| Formula | Space group | Case | Theory | Remark | Result |
|---|---|---|---|---|---|
| dinickel silicide | Pnma | exactly stoichiometric | PBEsol + transition-state theory with r2SCAN vibrations | the same calculation in r2SCAN missed its lab check on diffusion in compounds; a lower path may exist | local Arrhenius slope at 300 °C, as an activation energy, of the net-transport (not tracer) diffusivity of Ni in the a direction 2.30 eV; log10 D_Ni (cm²/s) at 100 °C, ∥ a, net transport, not tracer -32.9; log10 D_Ni (cm²/s) at 300 °C, ∥ a, net transport, not tracer -22.1; log10 D_Ni (cm²/s) at 400 °C, ∥ a, net transport, not tracer -19.1 |
| nickel monosilicide | Pnma | exactly stoichiometric | r2SCAN + transition-state theory with r2SCAN vibrations | this method missed its lab check on diffusion in compounds; a lower path may exist | local Arrhenius slope at 300 °C, as an activation energy, of the net-transport (not tracer) diffusivity of Ni in the a direction 3.39 eV; log10 D_Ni (cm²/s) at 100 °C, ∥ a, net transport, not tracer -46.2; log10 D_Ni (cm²/s) at 300 °C, ∥ a, net transport, not tracer -30.2; log10 D_Ni (cm²/s) at 400 °C, ∥ a, net transport, not tracer -25.8; a-axis diffusion prefactor D_0 for net transport of nickel, not tracer 0.4 cm²/s; ΔV* for Ni diffusion ∥ a (net transport, not tracer) 0.80 atomic volumes |
| Ni5Al3 | Cmmm | 0.2 at.% excess Ni, with the a axis shorter than b | RPBE + transition-state theory with r2SCAN vibrations | the same calculation in r2SCAN missed its lab check on diffusion in compounds; a lower path may exist | activation energy for net-transport (non-tracer) diffusion of Ni along the c axis at 300 °C 2.76 eV; log10 D_Ni (cm²/s) at 100 °C, ∥ c, net transport, not tracer -37.4; log10 D_Ni (cm²/s) at 300 °C, ∥ c, net transport, not tracer -24.8; log10 D_Ni (cm²/s) at 400 °C, ∥ c, net transport, not tracer -21.2 |
| Ni2Al3 | P-3m1 | 0.2 at.% excess Ni | RPBE + transition-state theory with r2SCAN vibrations | the same calculation in r2SCAN missed its lab check on diffusion in compounds; leaves out a mechanism that could be faster; a lower path may exist | activation energy for net-transport (non-tracer) diffusion of Ni along the c axis at 300 °C 3.61 eV; log10 D_Ni (cm²/s) at 100 °C, ∥ c, net transport, not tracer -46.8; log10 D_Ni (cm²/s) at 300 °C, ∥ c, net transport, not tracer -29.8; log10 D_Ni (cm²/s) at 400 °C, ∥ c, net transport, not tracer -25.1 |
| Al₃Ni | Pnma | Al-rich by 0.2 at.% | PBEsol + transition-state theory with r2SCAN vibrations | the same calculation in r2SCAN missed its lab check on diffusion in compounds; leaves out a mechanism that could be faster; a lower path may exist | activation energy for net-transport (non-tracer) diffusion of Ni along the c axis at 300 °C 2.61 eV; log10 D_Ni (cm²/s) at 100 °C, ∥ c, net transport, not tracer -37.5; log10 D_Ni (cm²/s) at 300 °C, ∥ c, net transport, not tracer -25.1; log10 D_Ni (cm²/s) at 400 °C, ∥ c, net transport, not tracer -21.7 |
| nickel disilicide | Fm3̄m | exactly stoichiometric | PBEsol + transition-state theory with r2SCAN vibrations | the same calculation in r2SCAN missed its lab check on diffusion in compounds; which defect holds an off-stoichiometry is unsure; leaves out a mechanism that could be faster | activation energy for net-transport (not tracer) diffusion of Ni at 300 °C 2.99 eV; log10 D_Ni (cm²/s) at 100 °C, net transport, not tracer -39.1; log10 D_Ni (cm²/s) at 300 °C, net transport, not tracer -25.1; log10 D_Ni (cm²/s) at 400 °C, net transport, not tracer -21.2 |